FePt2TaO8 (Immm), (310) surface / r2SCAN+U (remark: may be polar) / surface energy σ 1.47 J m-2
Ca₆CBi₂O (Fm3̄m, no. 225), (111)-oriented surface / DFT-r2SCAN / surface energy σ 0.81 J m-2
WTe₅ (Cmcm, no. 63), (043)-oriented surface / r2SCAN+rVV10 / surface energy σ 0.19 J m-2
LaInTe (P4/nmm, no. 129), (103)-oriented surface / r2SCAN+rVV10 / surface energy σ 0.61 J m-2
Be2NiO3 (P-4m2), (100) surface, no spin / DFT-r2SCAN (remark: may be polar) / surface energy σ 1.84 J m-2
Sr₂Y₄Cu₂Fe₂O₁₃ (C2/c, no. 15), (310)-oriented surface / r2SCAN+U / surface energy σ 1.18 J m-2
KBaSb (F4̄3m, no. 216), (211)-oriented surface / DFT-r2SCAN / surface energy σ 0.46 J m-2
Ba₂MoO₅ (P2₁2₁2₁, no. 19), (110)-oriented surface / DFT-r2SCAN / surface energy σ 0.47 J m-2